Calculated properties

intermetallic La2Rh (R-3m) was studied in HSEsol, where its calculated energy band gap equals 0.0 eV.

Within HSE06, the cadmium mercury zinc sulfide Cd3Hg2Zn3S8 (P3m1) is found to have a calculated energy band gap of 1.6 eV.

Within r²SCAN, BaSrAl2Ga2O8 (P-3) (+0.5% biaxial strain in the (0001) plane) is found to have a calculated energy band gap of 4.3 eV.

ZrRuPdGa (F-43m) (on the lattice of ZrRuCoGa) was studied in HISS, where its calculated energy band gap equals 0.0 eV.

Within HSE06, Hg2SnSiBi4 (I-4) is found to have a calculated energy band gap of 0.0 eV.

lithium niobate-type ZnGeO3 (uniaxially strained by +1% along [11-20]) was studied in LDA, where its calculated energy band gap equals 1.8 eV.

PS (C2/c) (at 3 GPa) was studied in HSE06+D3, where its calculated energy band gap equals 2.5 eV.

Within r²SCAN, MgGeSe2 (R-3m) is found to have a calculated energy band gap of 1.0 eV.

TlInSeBr6 (I-4) was studied in PBEsol, where its calculated energy band gap equals 1.4 eV.

intermetallic NbRh2Al (Fm-3m) was studied in HSE06, where its calculated energy band gap equals 0.0 eV.

Within HISS, CuGa3P2Te2 (P-4m2) is found to have a calculated energy band gap of 1.5 eV.

Within vdW-DF3-opt1, the cesium bismuth telluride CsBiTe2 (R3m) is found to have a calculated energy band gap of 1.1 eV.